Simulation summary

Formula  Symmetry  Case  Theory  Remark  Result
MgZn7Se8  F-43m  F on Se's site, an ordered alloy, on the 16e site with 3 Zn + 1 Mg neighbours at a mean 2.47 Å  r2SCAN meta-GGA  -  fluorine Bader net charge at a total defect charge of +1 -0.87 e; fluorine Bader net charge at a total defect charge of -1 -0.90 e
interstitial F in a stack of amorphous HfO2 and amorphous SiO2 between TiN(001) electrodes with 1.7 more O per nm²  -  2.6 Å inside the electrode from interface 1 (with the amorphous HfO2), 8.6×10¹³ per cm²  GGA-PBEsol  one site in one model  Bader charge of the F atom -0.81 e